Calculated properties

According to DFT (r2SCAN), the (120) surface of LaY(BO<sub>3</sub>)<sub>2</sub> (#31) has an IP of 5.5 eV.

According to r2SCAN+rVV10, the (110) surface of NaInTe<sub>2</sub> (#140) has an IP of 4.3 eV.

At the DFT (r2SCAN) level, the (010) surface of AlSi<sub>2</sub>C<sub>2</sub>N (#31) shows an IP of 4.5 eV.

At the DFT (r2SCAN) level, the (110) surface of zincblende beryllium telluride shows an IP of 5.5 eV.

At the r2SCAN+rVV10 level, the (001) surface of Mg<sub>2</sub>HfSn<sub>2</sub>Se<sub>8</sub> (#12) shows an IP of 5.4 eV.

At the DFT (r2SCAN) level, the (100) surface of Li2Nb4O11 (C2/c) shows an IP of 8.4 eV.

According to r2SCAN+rVV10, the (101) surface of KAs (P212121) has an IP of 2.2 eV.

According to r2SCAN+rVV10, the (010) surface of Rb<sub>2</sub>Li<sub>2</sub>HfTe<sub>4</sub> (#21) has an IP of 3.2 eV.

According to DFT (r2SCAN), the (001) surface of BaCaBe<sub>4</sub>N<sub>4</sub> (#125) has an IP of 1.1 eV.

According to DFT (r2SCAN), the (010) surface of CsGaS<sub>2</sub>-mC16 (#15) has an IP of 4.9 eV.

According to DFT (r2SCAN), the (201) surface of CaGe<sub>2</sub>O<sub>5</sub> (#55) has an IP of 7.0 eV.

At the DFT (r2SCAN) level, the (100) surface of K3Ca12Bi4Se3I3Br6 (Pm-3n) shows an IP of 3.5 eV.

At the DFT (r2SCAN) level, the (010) surface of MgSi<sub>2</sub>O<sub>5</sub> (#55) shows an IP of 8.1 eV.

According to DFT (r2SCAN), the (010) surface of Ag<sub>3</sub>Zn<sub>2</sub>TaO<sub>6</sub> (#12) has an IP of 5.1 eV.

At the DFT (r2SCAN) level, the (110) surface of CdIn<sub>2</sub>Zr<sub>2</sub>S<sub>8</sub> (#44) shows an IP of 6.6 eV.

At the DFT (r2SCAN) level, the (10-14) surface of CsErS<sub>2</sub> (#166) (remark: 4f levels left out) shows an IP of 4.4 eV.

At the r2SCAN+rVV10 level, the (110) surface of tetragonal germanium disulphide (#122) shows an IP of 6.2 eV.

According to r2SCAN+rVV10, the (0001) surface of RbLiSn<sub>2</sub> (#166) has an IP of 1.8 eV.

According to DFT (r2SCAN), the (112) surface of tetragonal caesium azide (#140) has an IP of 4.6 eV.

At the r2SCAN+rVV10 level, the (110) surface of InAlP<sub>2</sub> (#122) shows an IP of 5.8 eV.

According to r2SCAN+rVV10, the (010) surface of GaTeCl (#29) has an IP of 7.0 eV.

At the DFT (r2SCAN) level, the (100) surface of In<sub>2</sub>Al<sub>3</sub>P<sub>5</sub> (#36) shows an IP of 5.5 eV.

At the DFT (r2SCAN) level, the (0001) surface of CaMgHf2O6 (R-3) shows an IP of 6.0 eV.

At the DFT (r2SCAN) level, the (100) surface of GaGeVO5 (Pnma) shows an IP of 5.8 eV.

At the r2SCAN+rVV10 level, the (010) surface of zinc antimony nitride (Zn<sub>2</sub>SbN<sub>3</sub>) (#9) shows an IP of 6.3 eV.

At the DFT (r2SCAN) level, the (001) surface of zinc orthosilicate (Zn<sub>2</sub>SiO<sub>4</sub>) (#61) shows an IP of 7.5 eV.

At the r2SCAN+rVV10 level, the (010) surface of NaNbS<sub>6</sub> (#9) shows an IP of 5.1 eV.

At the DFT (r2SCAN) level, the (100) surface of La<sub>2</sub>Au<sub>2</sub>Ti<sub>3</sub>O<sub>10</sub> (#64) shows an IP of 5.5 eV.

At the DFT (r2SCAN) level, the (110) surface of LiWIn26P26 (F-43m) shows an IP of 5.4 eV.

According to DFT (r2SCAN), the (310) surface of Dy<sub>12</sub>Ti<sub>2</sub>Si<sub>10</sub>O<sub>41</sub> (#12) (remark: 4f levels left out) has an IP of 5.7 eV.

At the r2SCAN+rVV10 level, the (102) surface of In3AlN4 (I-42m) shows an IP of 5.4 eV.

According to DFT (r2SCAN), the (-112) surface of Cs<sub>14</sub>Ag<sub>7</sub>Bi<sub>6</sub>AuCl<sub>42</sub> (#2) has an IP of 5.0 eV.